DFT results

cubic nickel monoaluminide (Pm-3m), (210) face, unreconstructed, vicinal to (110), most stable step-edge termination (PBEsol, mid-range chemical potentials), lowest-coordinated atom 8-fold Al, excess of 0.5 Al atoms per period relative to bulk plus terraces by r²SCAN+rVV10 on rescaled PBEsol geometries (remark: not checked against measurements) → surface energy σ (chemical potentials midway between the pure elements' limits) 2.20 J/m2
a-InGaZnO (In:Ga:Zn = 1:1:4), Zn atom (bonded to 4 O at 1.94 to 2.11 Å), no defects, quench #4 by LAK on r²SCAN geometries (remark: such values missed their lab check; a learned potential made the glass) → ⁶⁷Zn NMR quadrupolar coupling parameter C_Q 20.0 MHz
OH⁻-induced B–O cleavage of the anionic cluster [B(OH)3-OSiH3]⁻ (a borosilicate glass model) in water, 3 additional explicit water molecules, 1 M etchant, dissociative pathway by PBE0-D3(BJ)/SMD//B3LYP-D4 (remark: this method missed its lab check; continuum solvation is poor at so high a charge) → Gibbs energy of activation at 25 °C taken as the largest increase from the reactants or any preceding minimum 55.7 kJ/mol, log10 of the Eyring rate constant per bond (s⁻¹) at 25 °C and 1 M etchant 3.0
a-Si3N4 surface bearing 4.3 NH2 groups and 4.3 NH groups per nm², reaction N-H* + HfCp2Cl2 → N-Hf(C5H5)2Cl* + HCl (HfCp2Cl2 = dichlorobis(cyclopentadienyl)hafnium) at a full inhibitor layer of acetylacetone (enol) (bound by Hacac + NH2* → C5H7O2* + NH3; 3.4 per nm²), less one molecule per cell,, at a gas pressure of 10 Pa, in a 1.16 nm² simulation cell by transition-state theory on optB88-vdW//r²SCAN+rVV10 (remark: not checked against measurements; from a constrained structure, not a true saddle; its edge-sharing tetrahedra may be unusually reactive; one patch of a glass that a learned potential made; the products lie above the transition state; the slab has a lower form; with estimated vibrations) → Arrhenius activation energy Ea with the adsorbed state as initial state, T = 250 °C 2.72 eV, log10 of the first-order rate constant for reaction of the adsorbed species, in s⁻¹, at 250 °C -14.9, log10 of the reactive sticking probability at 250 °C -21.4
amorphous ZnSnO3 by PBEsol on r²SCAN+rVV10 cells (remark: a learned potential made the glass) → theoretical E_LUMO − E_HOMO, including tail states 0.72 eV
one Pb atom on free-standing pristine monolayer 1H-MoTe2 by HSE06+rVV10 on r²SCAN+rVV10 geometries (remark: not checked against measurements) → activation energy for penetration of the sheet from the site where it lands 2.82 eV
gas-phase ligand exchange CuCl + SiH3N(CH3)2 → Cu(N(CH3)2) + SiH3Cl by collision-limit rate theory on CCSD(T)//ωB97X-D3(BJ) (remark: not checked against measurements; no saddle was found, and the real rate may be far lower; the pair may be trapped as a complex) → log10 of an upper limit on the rate constant (cm³ molecule⁻¹ s⁻¹) at 100 °C in the high-pressure limit -23.4, log10 of an upper limit on the rate constant (cm³ molecule⁻¹ s⁻¹) at 200 °C in the high-pressure limit -20.4, log10 of an upper limit on the rate constant (cm³ molecule⁻¹ s⁻¹) at 300 °C in the high-pressure limit -18.4, log10 of an upper limit on the rate constant (cm³ molecule⁻¹ s⁻¹) at 400 °C in the high-pressure limit -17.0
zinc-blende SiGe (F-43m), Se on Si's site, an ordered alloy, in its lowest form at each charge by DFT-r2SCAN (remark: not checked against measurements) → charge-state +1 relaxation volume, Fermi level pinned to the valence band edge 9.8 Å^3, trace of the relaxation volume tensor for q = +1, EF at the CBM 7.0 Å^3, dE_f/dε_∥ ((001) biaxial strain, tension positive, charge state +1, EF = E_VBM) -67 meV/%, first derivative of the defect formation energy with respect to tensile strain, [110] uniaxial stress, q = +1, Fermi level pinned at the top of the valence band -32 meV/%
Al(CH3CH(CH2)CH3)2(acac)* → Al(CH3CH(CH2)CH3)(acac)* + CH3CH(CH2)CH3* on the Al/Sc-terminated Al3Sc(111) surface, acac: acetylacetonate by harmonic transition-state theory on r²SCAN+rVV10//rev-vdW-DF2 (remark: the same calculation in rev-vdW-DF2 missed its lab check on barriers) → log10 of the forward rate coefficient in s⁻¹ at 200 °C 0.2, log10 of the forward rate coefficient in s⁻¹ at 300 °C 2.5, log10 of the forward rate coefficient in s⁻¹ at 400 °C 4.1, 300 °C reverse rate constant per site at unit coverages, log10(k/s⁻¹) -0.7, log10 of the reaction probability per incident gas molecule at 300 °C -3.2
Ru(PF3)3* on Ru(0001) by RPBE//rev-vdW-DF2 (remark: the same calculation in rev-vdW-DF2 missed its lab check; some starts fell apart, so it may be short-lived) → energy of formation from Ru(s), HF(g), PH3(g) and H2(g) -4.80 eV
HBr adsorbed on hydroxylated wurtzite ZnO(0001), with 5.6 bridging OH per nm², coverage 0.92 per nm², reacted: split into Br (on Zn) and H (on O), 1 Br-H bond opened by ωB97M-V//r²SCAN+rVV10 (remark: not checked against measurements; the slab has an unscreened polarization field; other products may be lower) → reactive adsorption energy E_ads vs. gas-phase adsorbate (more negative = stronger binding) -2.59 eV
SiOCH, modeled as methylated amorphous SiO2 with 2.8 Si-CH3 and 1.4 OH per nm², reaction O-H* + SiH(NMe2)3 → O-Si(NMe2)3* + H2 (SiH(NMe2)3 = tris(dimethylamino)silane), at a gas pressure of 10 Pa, in a 1.45 nm² simulation cell by transition-state theory on r²SCAN+rVV10 (remark: this method missed its lab check on sticking probabilities; one patch of a glass that a learned potential made; the slab may have a lower form; with estimated vibrations) → log10 of the prefactor of the reaction from the adsorbed state in s⁻¹ at 250 °C 11.3, log10 of the first-order rate constant for reaction of the adsorbed species, in s⁻¹, at 250 °C -5.4
a-InGaZnO (In:Ga:Zn = 5:1:6), O atom (bonded to 1 In and 3 Zn; 3.16 Å from the defect) at interstitial H (charge -1; as H on metal; nearest metals Zn at 1.6 Å, In at 2.0 Å, Zn at 3.0 Å, Ga at 3.1 Å and Zn at 3.2 Å) by HSE06 on r²SCAN geometries (remark: such values missed their lab check; a learned potential made the glass; usually not the lowest form at this charge) → ¹⁷O C_Q 2.44 MHz
a single W adatom on W(100) by transition-state theory on PBEsol with r²SCAN+rVV10's prefactor (remark: the same calculation in r2SCAN+rVV10 missed its lab check on barriers; probably depends on the cell's size; the prefactor is assumed, and may be tenfold off) → Γex per path for adatom exchange with a surface atom at 25 °C 2.9e-22 s⁻¹, Γex per path for adatom exchange with a surface atom at 100 °C 1.9e-15 s⁻¹, Γex per path for adatom exchange with a surface atom at 250 °C 1.2e-07 s⁻¹, Γex per path for adatom exchange with a surface atom at 400 °C 0.0024 s⁻¹
HfO2:C (Pca2₁, C on 6.25% of cation sites), unstressed, one Hf30C2O64 SQS, uniform polarization inversion, SA-type oxygen displacement across the cation planes, Pbcm structure on the path by r²SCAN+rVV10 (remark: this method missed its lab check; real films switch at far lower fields) → forward intrinsic coercive field (maximum-slope estimate from the switching path) 32.9 MV/cm, homogeneous-switching coercive field from the path's steepest slope, backward 31.3 MV/cm
reaction TiF4(g) + e⁻ → TiF3⁻(g) + F(g) by r²SCAN-D4//ωB97X-D3(BJ) (remark: not checked against measurements) → thermodynamic threshold (T = 0 K) 5.16 eV
protolytic elimination of HCl from WOCl4 + CH3OH to form WO(CH3O)Cl3 in the gas phase by PW6B95-D3(BJ)//ωB97X-D3(BJ) (remark: the same calculation in ωB97M-V missed its lab check on activation energies) → activation enthalpy ΔH‡ at 298 K for the singlet pathway from isolated reactants -1.5 kJ/mol
aqueous half-reaction [MoOF3(OH)(H2O)]⁻ + H⁺ + e⁻ ⇌ [MoF3(OH)2(H2O)]⁻ by PBE0-D3(BJ)/SMD//B3LYP-D4 with no outer waters (remark: the same calculation in ωB97M-V/SMD missed its lab check; the method's mean absolute error on like measurements is 0.38 V) → standard-state reduction potential referenced to SHE -0.44 V
amorphous Ta2O5 network, reaction Ta-O + H2O → Ta-OH + H-O of one molecule with one Ta-O bond, single typical site: bond length 2.05 Å, Ta under attack with 6 O neighbors, departing O with 3 Ta neighbors and angles to the bond of 108° and 124° by r²SCAN+rVV10 (remark: this method missed its lab check on reaction energies; a learned potential made the glass; other bonds change too; the search is unsure in glasses with a metal; the attacked bond doesn't fully break) → change in Gibbs free energy on reaction at 1 bar per gaseous species and 25 °C 0.48 eV, change in Gibbs free energy on reaction at 1 bar per gaseous species and 400 °C 1.16 eV, change in Gibbs free energy on reaction at 1 bar per gaseous species and 900 °C 2.05 eV
amorphous indium-gallium oxide (1:5 In:Ga), O atom (bonded to 1 In and 2 Ga; 2.95 Å from the defect) (the lower in coupling of 2 such) at an O vacancy holding two H (charge 0; as two H on metals; the missing O was bonded to 3 Ga; nearest metals Ga at 2.0 Å, Ga at 2.0 Å, Ga at 2.5 Å, Ga at 3.2 Å and Ga at 3.6 Å) by LAK on r²SCAN geometries (remark: such values missed their lab check; a learned potential made the glass; the sign means little, as η is near 1) → ¹⁷O C_Q 3.97 MHz
beta-Ga2O3 (C2/m), Na on Ga's site, in its lowest form at each charge by DFT-HSE06 (remark: the supercell may bias an open shell's anisotropy; a charge isn't stable at this strain; not checked against measurements) → formation enthalpy change of the defect in charge state -1 with -2% equibiaxial strain in the (001) plane, Fermi energy at the valence-band edge 292 meV, formation energy relative to the unstrained crystal at -1% strain under [100] uniaxial stress, charge -1, Fermi energy at the valence band edge 37 meV
V_O at the 180° (010) domain wall in orthorhombic Pca2_1 Hf0.5Zr0.5O2, tetragonal displacement pattern kept, polar layers unshifted, cations ordered on alternate (001) planes, +2 charge state, defect at (x, y, z) = (0.25, 0.25, 0.25) of the nonpolar parent cell, 4-fold O site, areal defect density 1/(53 Å²) on the wall by r²SCAN on r²SCAN+rVV10 geometries (remark: not checked against measurements; the wall slides freely from some places; uncorrected for its images' field, which can attract the wall) → binding energy between defect and domain wall, Eb > 0 for attraction 0.694 eV
solid Al(C16H27N2)(Me)2 (C16H27N2 has SMILES CC(C)(C)C[N-]c1ccccc1NCC(C)(C)C), molecular solid crystallizing in P-1, primitive cell containing 2 formula units by PBE0-D4//rev-vdW-DF2 (remark: the same calculation in rev-vdW-DF2 missed its lab check on differences between like compounds) → electronic sublimation energy (no vibrational corrections) 112.5 kJ/mol, enthalpy of sublimation at 298 K, estimated as the static sublimation energy minus 2RT 107.5 kJ/mol, D4 dispersion correction to the static sublimation energy 119.5 kJ/mol
orthorhombic HZO (Cmmm), tungsten interstitial (W_i) by DD-RSH-CAM (remark: a lower state may be missing; this method missed its lab check) → maximum stable charge state 6 e
a-InGaZnO4 (cooling rate 270 K/ps), 24 In atoms, no defects, quench #6 by HSE06 on r²SCAN geometries (remark: such values missed their lab check, which had only other elements; a learned potential made the glass) → mean absolute ¹¹⁵In NQCC (C_Q) over all In nuclei 239 MHz, site-averaged magnitude of the ¹¹⁵In NMR quadrupolar coupling C_Q (10 sites with 5 O in the first coordination shell) 277 MHz, site-averaged magnitude of the ¹¹⁵In NMR quadrupolar coupling C_Q (13 sites with 6 O in the first coordination shell) 211 MHz
a parallel bilayer of SnS2 on ZrS2 in AbC AbC stacking, sites lettered from the bottom, anions in capitals, strained to a common lattice by rev-vdW-DF2 with spin-orbit coupling (remark: not checked against measurements) → E_VBM(Γ) − E_vac (top side) -6.618 eV, fraction of the VBM probability density in layer 1 from the bottom 99 %, fraction of the VBM probability density in layer 2 from the bottom 1 %, CBM energy at the M point referenced to the top-surface vacuum level -5.612 eV, CBM weight on layer 1 from the bottom 71 %, CBM weight on layer 2 from the bottom 29 %
bare (110) face of RuAl, C atom (bonded to H and 2 C, and to Ru of the surface) of intact adsorbed Ru(EtCp)2, coverage 1.00 × 10¹⁴ cm⁻² by RPBE ΔSCF on r²SCAN+rVV10 geometries (remark: its lab check passed, but had no case like this; partly dissociated, with a bond stretched by over 18%; at best metastable, as a reacted form is lower) → C 1s core-level binding energy relative to EF (calibrated against one experimental peak) 284.42 eV
decomposition of TiCl3* into TiCl2* and Cl* over Si/Ti-terminated TiSi2(131) in the C54 phase (lattice constants ordered a < b < c) by RPBE//rev-vdW-DF2 (remark: this method puts whole depositions too far uphill) → surface reaction energy ΔE, each adsorbate in its own cell -0.16 eV
Cs/h-BN (one Cs atom, pristine unsupported monolayer), adatom at its binding site by r²SCAN+rVV10 → Cs Bader charge 0.19 e, Cs magnetic moment (Hirshfeld) 0.73 μ_B, M_tot 1 μ_B, closest Cs–N distance 3.69 Å, closest Cs–B distance 3.71 Å
the aqueous conversion of [TiO(C3H2O4)(OH)2]²⁻ (distorted square pyramidal, singlet, ligand bound by 2 carboxyl O) to [TiO(C3H2O4)(OH)2(H2O)]²⁻ (octahedral, singlet, ligand bound by 2 carboxyl O), balanced by liquid water; ligand, in any protonation state: malonate by PBE0-D3(BJ)/SMD//B3LYP-D4 with no outer waters (remark: not checked against measurements) → standard Gibbs free energy change at 25 °C 22.1 kJ/mol
gas-phase reaction between Ti(CH3)Cl3 and SiH2 yielding the insertion product Ti(SiH2Cl)(CH3)Cl2 by transition-state theory with Eckart tunneling on PBE0-D3(BJ)//ωB97X-D3(BJ) (remark: the same calculation in ωB97M-V missed its lab check on rates; in ωB97M-V at 300 °C it's limited by collisions, so only an upper bound; overstated, as the saddle lies below the reactants; may be far slower at low pressure) → log10 of the bimolecular rate constant in cm³/(molecule·s) at 100 °C (high-pressure limit) -9.4, log10 of the bimolecular rate constant in cm³/(molecule·s) at 200 °C (high-pressure limit) -9.3, log10 of the bimolecular rate constant in cm³/(molecule·s) at 300 °C (high-pressure limit) -9.3, log10 of the bimolecular rate constant in cm³/(molecule·s) at 400 °C (high-pressure limit) -9.2
polar orthorhombic (Pca21) ZrO2 with In on 6.25% of the cation sites and compensating vacancies on 1.56% of the O sites, stress-free, one quasi-random Zr30In2O63 cell by DFT (LDA) (remark: not checked against measurements) → mean electronic dielectric constant 5.44